Simulation summary

Calculations on CaCo6Sb3As (P-6m2) with PBE yield an E_form of -0.2 eV/atom.
Calculations on Sn2CGe (Cm, no. 8) with PET-OMat-S (machine-learned potential) yield an E_form of 0.6 eV/atom.
Calculations on ordered Ta0.5Nb0.5P (P1, no. 1) with r2SCAN (remark: doubtful: it includes the strain energy of another functional's geometry) yield an E_form of -1.1 eV/atom.
With MACE-MPA-0 (machine-learned potential), we obtain for ZnSc2TiO6 (R3) an E_form of -3.1 eV/atom.
Calculations on Sr2ZrNbO6 (P4/m) with vdW-DF-C09 (remark: doubtful: it includes the strain energy of another functional's geometry) yield an E_form of -3.4 eV/atom.
Calculations on In2GaN2Sb (P3m1, no. 156) with PET-MAD-S 1.6 (machine-learned potential) yield an E_form of -0.1 eV/atom.
With r²SCAN+rVV10, we obtain for InGa4AlSb6 (Cm, no. 8) (remark: doubtful: it includes the strain energy of another functional's geometry) an E_form of -0.2 eV/atom.
With r²SCAN+rVV10, we obtain for GeSb2Te4 (GST124) (R3m, no. 160) an E_form of -0.1 eV/atom. Experimentally, GeSb2Te4 (layered tetradymite-like, R-3m) has a formation enthalpy of -79.14 kJ/mol (298 K, silver-saturated, extrapolated from 455-505 K, EMF of galvanic cells).
Calculations on Sn4GeSi7 (Cm, no. 8) with PBEsol yield an E_form of 0.2 eV/atom.
With PBEsol, we obtain for In2AlP2As (P3m1) (remark: doubtful: it includes the strain energy of another functional's geometry) an E_form of -0.3 eV/atom.
Calculations on Co2MoVSb4 (P-6m2, no. 187) with r2SCAN (remark: doubtful: it includes the strain energy of another functional's geometry) yield an E_form of 0.1 eV/atom.
Calculations on CoPtNi2Si4 (Pm, no. 6) with PBEsol yield an E_form of -0.6 eV/atom.
With PET-MAD-S 1.6 (machine-learned potential), we obtain for zinc-blende technetium mononitride an E_form of 0.0 eV/atom.
Calculations on CdZnIn4O8 (F-43m) with PBE+D3 (remark: doubtful: it includes the strain energy of another functional's geometry) yield an E_form of -1.6 eV/atom.
Calculations on K4PI (R-3m, no. 166) with PET-OMAD-S (machine-learned potential) yield an E_form of -0.7 eV/atom.
Calculations on NaCuSn (P6_3/mmc, no. 194) with SevenNet-0 (machine-learned potential) (remark: doubtful: it relaxed to a cell whose proportions differ from the given one's by over 8%) yield an E_form of 0.0 eV/atom.
Calculations on Ti3S4Se2 (P-3m1, no. 164) with PET-OMAD-S (machine-learned potential) (remark: doubtful: it includes the strain energy of another functional's geometry) yield an E_form of -1.3 eV/atom.
With r2SCAN, we obtain for MgCdZn2S4 (Cm) (remark: doubtful: it includes the strain energy of another functional's geometry) an E_form of -1.1 eV/atom.
With PET-OMat-S (machine-learned potential), we obtain for Ba2TiVS6 (P-3m1, no. 164) an E_form of -1.5 eV/atom.
With PBEsol, we obtain for ordered In0.5Al1.5Se3 (Cm, no. 8) an E_form of -0.7 eV/atom.
With LDA, we obtain for CdMn5S6 (C2/m) (remark: not the ground state; doubtful: it includes the strain energy of another functional's geometry) an E_form of -0.3 eV/atom.
Calculations on Ba2ZrTiO6 (P4mm, no. 99) with PBE yield an E_form of -3.2 eV/atom.
With PBEsol, we obtain for Co5Ag6Au (P3m1, no. 156) (remark: doubtful: it includes the strain energy of another functional's geometry) an E_form of 0.3 eV/atom.
With PBEsol, we obtain for InGa2PSb2 (I-4m2, no. 119) an E_form of -0.1 eV/atom.
With PBEsol, we obtain for Hf2Zr2N3 (R3m, no. 160) an E_form of -1.7 eV/atom.
Calculations on ScCuSTe (Pmm2, no. 25) with PET-OMAD-S (machine-learned potential) yield an E_form of -1.0 eV/atom.
Calculations on Mn6InSnC2 (P4/mmm) with WC (remark: doubtful: it includes the strain energy of another functional's geometry) yield an E_form of -0.1 eV/atom.
Calculations on ordered Hf0.5Zr0.5O2 (Pc, no. 7) with PBEsol yield an E_form of -3.5 eV/atom.
With PBE, we obtain for Hf2W2AlC3 (P-3m1, no. 164) an E_form of -0.4 eV/atom.
Calculations on FePtNi2 (C2/m) with optB86b-vdW (remark: doubtful: it includes the strain energy of another functional's geometry) yield an E_form of -0.1 eV/atom.
Calculations on Ir2GaSb (P-6m2, no. 187) with PET-MAD-S 1.6 (machine-learned potential) yield an E_form of -0.2 eV/atom.
With PW91, we obtain for PbB2SnO6 (R-3, no. 148) (remark: doubtful: it includes the strain energy of another functional's geometry) an E_form of -2.0 eV/atom.